Formula, Space group, Case, Theory, Remark, Result, measured
C6Cl4F8N2O6, No. 2, -, rVV10, -, lowest Γ-point phonon frequency excluding acoustic modes (imaginary reported as negative) 24.44 cm-1, -
dizinc stannate (Zn2SnO4), No. 122, under 2.5 GPa pressure, HSE, -, unit-cell edge length a 7.279 Å; lattice parameter c 6.717 Å; ρ_calc 5.850 g/cm^3; average nearest-neighbor distance 1.958 Å; mean bond length between the Sn site and its 4 nearest neighbours 1.956 Å, "Zn2SnO4 (spinel, Fd-3m) at ambient pressure: density = 6.393 g/cm³ (X-ray density)"
Ca3Mg2Cu2P4, P-3m1, -, GGA-PBEsol, -, absorption index k at 193 nm 2.247, -
Nb2NiAs, No. 11, -, PET-OMat-S (machine-learned potential), -, lowest Γ-point phonon frequency excluding acoustic modes (imaginary reported as negative) 79.17 cm-1, -
NaHg2GaS4, I-42m, -, LDA, -, m_e* 0.11 m₀, -
LaAgBiF, No. 129, -, HSE, -, formation energy from the elements -1.82 eV/atom, -
Li2YAsO4, No. 10, -, SCAN+rVV10, -, m_h* (harmonic average over directions) 0.695 m₀, -
36H-SiC, P3m1, -0.75% biaxial strain in the (0001) plane, HSE, -, m_e* 0.49 m₀, "unstrained SiC (alpha, wurtzite, P63mc): electron mass = 0.6 m_e (300 K)"
WAu3, No. 59, under uniaxial strain of +1.5% in the [010] direction, r²SCAN, -, electronic DOS in a window of about ±0.2 eV centered on the Fermi energy 1.029 states/eV per atom; E_strained − E_unstrained 1.221 meV per atom; uniaxial tensile stress (negative in compression) 1.516 GPa, -
LaAg2O4, No. 88, -, PET-MAD-S 1.6+D3(BJ) (machine-learned potential), -, atomic volume 13.5 Å3/atom, -
CuNbO3, No. 14, -, HLE16, doubtful, m_h* (harmonic average over directions) 2.971 m₀, -
niobium(IV) telluride (NbTe2), No. 187, under uniaxial strain of -1% in the [1-100] direction, HSE06+D3(BJ), -, electronic DOS in a window of about ±0.4 eV centered on the Fermi energy 0.590 states/eV per atom; E_strained − E_unstrained 0.915 meV per atom; uniaxial tensile stress (negative in compression) -1.232 GPa, -